Computed values

Calculations on the reaction O-H* + SiH2(NEt2)2 → O-SiH(NEt2)2* + H2 (first ligand exchange) on α-cristobalite SiO2(101) with 4.9 single silanols per nm² (1.63 nm² cell) with r2SCAN+rVV10 (remark: charges from the smooth valence density) yield a Bader charge of the reacting O atom at the transition state of -1.55 e and a Bader charge of the reacting Si atom at the transition state of 2.96 e.
With r2SCAN+rVV10, we obtain for the etch step CH2F2(g) → CH2F (on 1 O) + F (on 1 Al) (CH2F2 breaking its C-F bond) on clean α-Al2O3(0001) surface (periodic slab with a lateral area of 1.37 nm²) (remark: charges from the smooth valence density) a Bader charge of the reacting O atom at the transition state of -1.56 e, a Bader charge of the reacting Al atom at the transition state of 2.49 e, a Bader charge of the reacting C atom at the transition state of 0.75 e and a Bader charge of the reacting F atom at the transition state of -0.77 e.
With r2SCAN+rVV10, we obtain for the reaction C2H5S* + H* → EtSH at a full inhibitor layer of ethanethiol (bound by EtSH + OH* → C2H5S* + H2O; 3.3 per nm²) on non-crystalline HfO2 with 6.7 surface OH groups per square nanometer (lateral cell area: 1.19 nm²) (remark: one patch of a glass that a learned potential made; the reference surface relaxed to a lower form) a Bader charge of the reacting O atom at the transition state of -1.27 e, a Bader charge of the reacting H atom at the transition state of 0.29 e and a Bader charge of the reacting S atom at the transition state of -0.39 e.